We ran rev-vdW-DF2 on Al(N(CH3)2)(EtCp) adsorbed on Al/Ni-terminated NiAl(110) and found that its C-N bond length of the adsorbed species is 1.48 Å. We ran rev-vdW-DF2 on CH2C(CH)N adsorbed on Si-terminated hexagonal MoSi2(10-11) and found that its C-N bond length of the adsorbed species is 1.35 Å. We ran rev-vdW-DF2 on CHNH adsorbed on the Al-terminated (110) surface of γ-TiAl and found that its C-N bond length of the adsorbed species is 1.41 Å and its N-H bond length of the adsorbed species is 1.02 Å.